Calculated properties

Task: estimate the r2SCAN+rVV10 result for MgTi3S6 (#164).
Answer: wavelength at the reflectance minimum 520 nm and reflectivity at the dip 27 %